First-principles data

Within r2SCAN+rVV10, a shorted capacitor of polar (Pca21) Hf0.5Zr0.5O2 (001) between Si-ended CoSi2(001) electrodes (8 cation planes thick, ordered alloy, fluorite-type CoSi2 strained to fit the film, abrupt single-domain model, polarization counted from cubic fluorite, with 1/2 O added for each outermost cation at its top interface, polarized away from the top interface, planes counted from the interface that the polarization points away from) (remark: not checked against measurements; the electrode is strained by up to 5.1%) is found to have a polar cation–anion offset (out of plane, cation plane no. 7) of 0.24 Å.

Within r2SCAN+rVV10, a short-circuited Pt(001)/PbTiO3(001)/Pt(001) capacitor with a tetragonal P4mm film (17 cation planes thick, ending in TiO2, fcc Pt strained to fit the film, abrupt single-domain model, with Al in place of all the outermost cations at its top interface, polarized toward the top interface, reached by spontaneous reversal from the opposite polarity, planes counted from the interface that the polarization points away from) (remark: not checked against measurements) is found to have a polar cation–anion offset (out of plane, cation plane no. 7) of 0.28 Å, a polar cation–anion offset (out of plane, cation plane no. 8) of 0.36 Å, a polar cation–anion offset (out of plane, cation plane no. 9) of 0.28 Å, a polar cation–anion offset (out of plane, cation plane no. 10) of 0.36 Å, a polar cation–anion offset (out of plane, cation plane no. 11) of 0.28 Å and a polar cation–anion offset (out of plane, cation plane no. 12) of 0.36 Å.

Within r2SCAN+rVV10, a short-circuited TiN(111)/Al0.67Sc0.33N(0001)/TiN(111) capacitor with a wurtzite film and Ti-terminated electrodes (8 cation planes thick, ordered alloy with zigzag chains of the rarer cation, rock-salt TiN strained to fit the film, abrupt single-domain model, polarized from bottom to top, with one added N atom in the top electrode, one per 55 Å², neutral cell, planes counted from the interface that the polarization points away from) (remark: not checked against measurements; the electrode is strained by up to 5.6%) is found to have a polar cation–anion offset (out of plane, cation plane no. 7) of 0.53 Å and a polar cation–anion offset (out of plane, cation plane no. 8) of 0.57 Å.

a shorted capacitor of wurtzite ZnO (0001) between Hf(0001) electrodes (8 cation planes thick, hcp Hf strained to fit the film, single domain, planes counted from the interface that the polarization points away from) was studied in r2SCAN+rVV10 (remark: not checked against measurements; an interface reacted), where its polar cation–anion offset (out of plane, cation plane no. 7) equals 0.74 Å and its polar cation–anion offset (out of plane, cation plane no. 8) equals -2.01 Å.

a short-circuited Mo(110)/wurtzite Al0.67Sc0.33N(0001)/Mo(110) capacitor (8 cation planes thick, ordered alloy with zigzag chains of the rarer cation, bcc Mo strained to fit the film, single domain, with 1/3 F added for each outermost cation at its top interface, polarized away from the top interface, planes counted from the interface that the polarization points away from) was studied in r2SCAN+rVV10 (remark: not checked against measurements; an interface reacted), where its polar cation–anion offset (out of plane, cation plane no. 7) equals 0.51 Å and its polar cation–anion offset (out of plane, cation plane no. 8) equals 0.54 Å.